Computed values

Pt4Ni3Sn [I4/mmm] by SevenNet-0 (machine-learned potential) → formation enthalpy -0.2 eV per atom
Y₂ScAlN₄ [I4̄], O_N center, x_O = 25% by DFT-PBEsol → net μ_spin per cell 0.974 μB, max. atomic spin moment ms 0.226 μB
YAuAl [Pnma] by DFT (LDA) → average DOS within approximately ±0.4 eV of the Fermi level 0.560 states/eV per atom
(110)-oriented TaMoNiAl surface [F4̄3m], 4.3-Å-thick slab by EAM (force field) → γ_surf 1.5 J m-2
Li2MgIn [Fm-3m], (110) surface, 14.1 Å film by DFT-HSE06 → average DOS within approximately ±0.2 eV of the Fermi level 0.348 states/eV per atom
(001)-oriented NiV₂O₆ surface [C2/c], 5.3-Å-thick slab by PET-OMat-S (machine-learned potential) → γ_surf 0.6 J m-2
(100)-oriented Pd₃Au₂AgSn₆ surface [C2/m], 6.6-Å-thick slab by HISS → average DOS within approximately ±0.2 eV of the Fermi level 0.325 states/eV per atom
(100)-oriented PdAuAg surface [C2], 9.2-Å-thick slab by r2SCAN+SOC (remark: doubtful: it includes the strain energy of another functional's geometry) → γ_surf 1.2 J m-2